With DFT (r2SCAN), we obtain for the (01-12) facet of rhombohedral ZnHfO3 in R-3c an adsorption energy of intact H2 (r²SCAN) of -0.18 eV.
Calculations on the (102) facet of tetragonal ordered Ga0.25Al0.75As in I-42m with DFT (r2SCAN) yield an adsorption energy of intact H2 (r²SCAN) of -0.06 eV.
With DFT (r2SCAN), we obtain for the (112) facet of tetragonal NdAuGa3 in I4mm an adsorption energy of intact H2 (r²SCAN) of -0.20 eV.
Calculations on the (110) facet of yttrium ruthenate pyrochlore with DFT (r2SCAN) yield an adsorption energy of intact H2 (r²SCAN) of -0.47 eV.
With DFT (r2SCAN), we obtain for the (021) facet of orthorhombic LaSnBi in Cmcm an adsorption energy of intact H2 (r²SCAN) of -0.16 eV.
With DFT (r2SCAN), we obtain for the (210) surface of FeB-type LaSi in Pnma an adsorption energy of intact H2 (r²SCAN) of -0.16 eV.
With DFT (r2SCAN), we obtain for the (010) facet of monoclinic Ag2HgSnSeS3 in Cm an adsorption energy of intact H2 (r²SCAN) of -0.06 eV.
With DFT (r2SCAN), we obtain for the (130) facet of orthorhombic TlY6S4 in Cmcm an adsorption energy of intact H2 (r²SCAN) of -0.22 eV.